Calculated properties

crystal	space group	theory	per-atom electron population of the occupied Hf(5d) states	Hf 5d-band center vs. EF (occupied states) [eV]	per-atom electron population of the occupied Ga(4s) states	Ga 4s-band center vs. EF (occupied states) [eV]	per-atom electron population of the occupied Ga(4p) states	Ga 4p-band center vs. EF (occupied states) [eV]
Hf4GaP	I422	DFT-r2SCAN	3.1	-1.73	1.1	-6.72	2.5	-2.87